{"formula": "LiHg2TlTe4", "sg": "I-42m", "xc": "SG4", "calculated minimum direct band gap [eV]": 0.167}
{"formula": "C28H16N2", "sg": "C2/c, No. 15", "case": "[010]–[001] shear strain: +3.6%", "xc": "rev-vdW-DF2", "calculated minimum direct band gap [eV]": 1.553}
{"formula": "Pb2Cd6Se4Te3S", "sg": "Fmm2", "xc": "r2SCAN", "calculated minimum direct band gap [eV]": 1.260}
{"formula": "Tl2RbAsF6", "sg": "Fm-3m", "case": "on the lattice of Cs2RbAsF6", "xc": "r2SCAN", "calculated minimum direct band gap [eV]": 3.105}
{"formula": "C7H7NO2Te4", "sg": "P21/c, No. 14", "xc": "rMS-RPBEl", "calculated minimum direct band gap [eV]": 0.984}
{"formula": "C4H7N3Se2", "sg": "P21/c, No. 14", "xc": "DD-RSH-CAM", "remark": "doubtful: the cells may differ in a second way, such as a distortion that only some of them made, so their differences needn't come from the stated change", "calculated minimum direct band gap [eV]": 3.042}
{"formula": "CaV2O2F8", "sg": "C2/m, No. 12", "case": "at 1 GPa", "xc": "HSE06", "calculated minimum direct band gap [eV]": 5.060}
{"formula": "C13H12Cl2N2OZn", "sg": "P-1, No. 2", "case": "at 2 GPa", "xc": "HSE06+D3", "calculated minimum direct band gap [eV]": 3.023}
{"formula": "Ba3Ca2Nb4O15 (barium calcium niobium oxide)", "sg": "P3m1, No. 156", "case": "lattice parameters set to Ba3Sr2Nb4O15 values", "xc": "r2SCAN", "calculated minimum direct band gap [eV]": 3.082}
{"formula": "CuNCO", "sg": "P21/m", "case": "+0.75% biaxial strain in the (001) plane", "xc": "evGW@r2SCAN", "calculated minimum direct band gap [eV]": 5.678}
{"formula": "CsPdO6Br", "sg": "P312, No. 149", "case": "biaxially strained by +0.75% in the (11-20) plane", "xc": "DD-r2SCANH", "calculated minimum direct band gap [eV]": 3.863}
{"formula": "Ga2Al6N6AsP", "sg": "Cm, No. 8", "case": "uniaxial strain ∥ [100]: +3%", "xc": "HSE06", "calculated minimum direct band gap [eV]": 0.243}